| compound | space group | case | method | remark | result | experimental value |
|---|---|---|---|---|---|---|
| ZrNbW4 | F-43m, no. 216 | Hf_Zr, 1 out of 4 | rev-vdW-DF2 | doubtful: it includes the strain energy of another functional's geometry | energy of substitution -0.16 eV | - |
| V(0001) surface | Im-3m, no. 229 | 10.6 Å thick layer | HISS | - | work function φ 4.04 eV | V (Im-3m): work function = 4.28 eV |
| FePtCu | Imm2 | (100) surface, 4.0 Å film | AM05 | doubtful: it includes the strain energy of another functional's geometry | surface energy 2.60 J m⁻² | - |
| Ti2PtPdGe2 | Pm | - | DFT-HSE06 | - | calculated largest energy gap near the Fermi level 1.182 eV; calculated E_gap (HOMO-LUMO) 1.182 eV | - |
| PbTi2SnO6 | Amm2, no. 38 | - | DFT-HSE06 | doubtful: it includes the strain energy of another functional's geometry | formation energy -2.40 eV/atom | - |
| Sc2IrAg | P4/mmm, no. 123 | Co_Ir, 1 out of 8 | DFT-r2SCAN | - | electronic density of states near the Fermi level (within about 0.4 eV) 0.592 states/eV per atom | - |
| ordered RbMg0.5Cd0.5F3 | P4/mmm, no. 123 | Zn_Cd, 1 out of 4 | DFT-HSE06 | doubtful: it includes the strain energy of another functional's geometry | energy of substitution -0.59 eV | - |
| BaSrIn | F-43m | (110) surface, 11.5 Å film | HSE03 | - | calculated electronic band gap 0.00 eV | - |